Formula	Theory	Result
Σ5(210) grain boundary in Cu with O at interstitial site 1 and C at interstitial site 2	PET-MAD (a learned potential)	segregation energy per defect -0.885 eV; boundary energy -1.01 J/m²; excess volume 1.43 Å
Ru (10-13) grain boundary with substitutional C at the loose site and substitutional S at the tight site	PET-MAD (a learned potential)	segregation energy per defect 0.0353 eV; boundary energy 0.673 J/m²; excess volume 1.02 Å
Mo Σ5(310) GB + C_i (site 1) + C_i (site 2)	PET-MAD (a learned potential)	segregation energy per defect -1.83 eV; boundary energy -2.09 J/m²; excess volume 0.751 Å
Σ5(210) grain boundary in tungsten with boron segregated to interstitial site 1	PET-MAD (a learned potential)	segregation energy per defect -4.37 eV; excess volume 0.424 Å